We ran r2SCAN-D4//ωB97X-D3(BJ) on the electron-induced breakup of a free B(PH3) molecule into atomic boron, the PH3⁺ cation and 2 outgoing electrons (remark: not checked against measurements; a ground state's spin is unsure) and found that its 0 K thermochemical threshold energy is 10.43 eV.
When the BH(AsH3) + H⁻ channel of DEA to gaseous BH2(AsH3) is calculated with CCSD(T)//ωB97X-D3(BJ) (remark: not checked against measurements; a ground state's spin is unsure; a species has a lower, rearranged form; the neutral has a lower form), the 0 K thermochemical threshold energy is 3.53 eV.
When the gas-phase dissociative electron attachment e⁻ + InMeI → InI⁻ + CH3 is calculated with PBE0-D3(BJ)//ωB97X-D3(BJ) (remark: not checked against measurements), the 0 K thermochemical threshold energy is -0.03 eV.
When Mo(CO)⁻ formation through loss of neutral C2H4 in DEA to gaseous Mo(C2H4)(CO) is calculated with PBE0-D3(BJ)//ωB97X-D3(BJ) (remark: not checked against measurements; a ground state's spin is unsure), the 0 K thermochemical threshold energy is 0.92 eV.
When the H⁻ + SiH2Cl⁺ ion-pair channel of gas-phase SiH3Cl under electron impact is calculated with CCSD(T)//ωB97X-D3(BJ) (remark: not checked against measurements), the 0 K thermochemical threshold energy is 11.03 eV.
We ran PBE0-D3(BJ)//ωB97X-D3(BJ) on the gas-phase dissociative electron attachment e⁻ + Ir(acac)(C4H6) → Ir(acac)⁻ + 1,3-C4H6 (acac: acetylacetonato, ligand: butadiene) (remark: not checked against measurements; a ground state's spin is unsure) and found that its 0 K thermochemical threshold energy is 3.58 eV.
We ran PBE0-D3(BJ)//ωB97X-D3(BJ) on the gas-phase dissociative ionization e⁻ + GeMe3Et → GeMe2Et⁺ + CH3 + 2 e⁻ (remark: not checked against measurements) and found that its 0 K thermochemical threshold energy is 9.52 eV.
When the ionizing collision of an electron with a free WSF molecule producing WS + F⁺ + 2e is calculated with ωB97M-V//ωB97X-D3(BJ) (remark: not checked against measurements; a ground state's spin is unsure), the 0 K thermochemical threshold energy is 23.38 eV.
When the ionizing collision of an electron with a free GeF2Br molecule producing GeF2 + Br⁺ + 2e is calculated with B2GP-PLYP-D3(BJ)//ωB97X-D3(BJ) (remark: not checked against measurements), the 0 K thermochemical threshold energy is 12.75 eV.
When the gas-phase dissociative electron attachment e⁻ + pyridazine → C4H3N2⁻ (SMILES [c]1ccnnc1) + H is calculated with r2SCAN-D4//ωB97X-D3(BJ) (remark: not checked against measurements), the 0 K thermochemical threshold energy is 2.92 eV.
When the gas-phase dissociative electron attachment e⁻ + MeCHO → CH2CHO⁻ + H (parent molecule: acetaldehyde) is calculated with ωB97M-V//ωB97X-D3(BJ) (remark: not checked against measurements), the 0 K thermochemical threshold energy is 2.25 eV.
When the gas-phase dissociative electron attachment e⁻ + SiCl(NMe2)3 → Si(NMe2)3⁻ + Cl is calculated with ωB97M-V//ωB97X-D3(BJ) (remark: not checked against measurements), the 0 K thermochemical threshold energy is 4.09 eV.
When the gas-phase dissociative ionization e⁻ + Fe(CO)3(SMe2) → Fe(CO)2(SMe2) + CO⁺ + 2 e⁻ is calculated with ωB97M-V//ωB97X-D3(BJ) (remark: not checked against measurements; a ground state's spin is unsure), the 0 K thermochemical threshold energy is 15.60 eV.
When the gas-phase dissociative ionization e⁻ + n-C3F7I → CF3CFCF2I⁺ (rearranged) + F + 2 e⁻ (parent molecule: heptafluoro-1-iodopropane) is calculated with r2SCAN-D4//ωB97X-D3(BJ), the 0 K thermochemical threshold energy is 13.07 eV.
We ran CCSD(T)//ωB97X-D3(BJ) on the Br⁻ + CuBr⁺ ion-pair channel of gas-phase CuBr2 under electron impact (remark: not checked against measurements) and found that its 0 K thermochemical threshold energy is 8.28 eV.
When the F⁻ + WCl3⁺ ion-pair channel of gas-phase WFCl3 under electron impact is calculated with ωB97M-V//ωB97X-D3(BJ) (remark: not checked against measurements; a ground state's spin is unsure), the 0 K thermochemical threshold energy is 10.05 eV.
When the gas-phase ion-pair formation e⁻ + BCl2(NHMe) → BCl(NHMe)⁺ + Cl⁻ + e⁻ is calculated with CCSD(T)//ωB97X-D3(BJ) (remark: not checked against measurements), the 0 K thermochemical threshold energy is 8.27 eV.
We ran B2GP-PLYP-D3(BJ)//ωB97X-D3(BJ) on the gas-phase dissociative electron attachment e⁻ + SiI(OMe)3 → Si(OMe)3 + I⁻ (remark: not checked against measurements) and found that its 0 K thermochemical threshold energy is 0.68 eV.
We ran r2SCAN-D4//ωB97X-D3(BJ) on the gas-phase ion-pair formation e⁻ + AsMe → As⁻ + CH3⁺ + e⁻ (remark: not checked against measurements) and found that its 0 K thermochemical threshold energy is 11.63 eV.
We ran PBE0-D3(BJ)//ωB97X-D3(BJ) on the Cl⁻ + MoCl4(NCO)⁺ ion-pair channel of gas-phase MoCl5(NCO) under electron impact (remark: not checked against measurements) and found that its 0 K thermochemical threshold energy is 6.74 eV.
When the gas-phase ion-pair formation e⁻ + PMe2(NHtBu) → PMe(NHtBu)⁺ + CH3⁻ + e⁻ is calculated with ωB97M-V//ωB97X-D3(BJ) (remark: not checked against measurements), the 0 K thermochemical threshold energy is 9.01 eV.
When the gas-phase dissociative electron attachment e⁻ + RuF2 → RuF⁻ + F is calculated with PBE0-D3(BJ)//ωB97X-D3(BJ) (remark: not checked against measurements), the 0 K thermochemical threshold energy is 3.90 eV.
We ran r2SCAN-D4//ωB97X-D3(BJ) on IrCl(CO)⁻ formation through loss of neutral CO in DEA to gaseous IrCl(CO)2 (remark: not checked against measurements) and found that its 0 K thermochemical threshold energy is -0.34 eV.
We ran B2GP-PLYP-D3(BJ)//ωB97X-D3(BJ) on the gas-phase dissociative electron attachment e⁻ + ZnEt(OEt) → Zn(OEt) + C2H5⁻ (remark: not checked against measurements) and found that its 0 K thermochemical threshold energy is 3.24 eV.